Calculated properties

Task: estimate the LAK result for Cd2BiSbAs2O10 (P1).
Answer: calculated bandgap energy 3.2 eV

Q: What does PET-OMat-S (machine-learned potential) give for CsRb2Ag3P2 (R-3m)?
A: The E_f is -0.3 eV/atom.

Q: What does r²SCAN+SOC give for a neutral N interstitial in Au2Ag7InSn2 (P3m1) (48-atom cell)?
A: The electronic density of states near the Fermi level (within about 0.4 eV) is 0.280 states/eV per atom.

Task: estimate the PBEsol result for the (100) surface of CePd2Si2 (I4/mmm) (8.3 Å film).
Answer: WF 4.0 eV

Q: What does PBEsol give for Yb3AgHg2Ge3 (Amm2)?
A: The average volume per atom is 21 Å³/atom.

Task: estimate the r2SCAN result for Ti2FeCoSb2(11-20) (R3m) (4.1 Å thick) (remark: doubtful).
Answer: EA 4.0 eV

Q: What does rMS-RPBEl give for Fe incorporated on the Mg sublattice in geikielite (magnesium metatitanate) (R-3) (site fraction 1/8) (remark: doubtful: it includes the strain energy of another functional's geometry)?
A: The substitution energy is 3.9 eV.

Q: What does PBEsol give for Co3N (P6322)?
A: The electronic density of states near the Fermi level (within about 0.4 eV) is 1.242 states/eV per atom, the near-EF spin polarization is -43.45 % and the largest local magnetic moment (spin contribution) is 0.849 Bohr magnetons.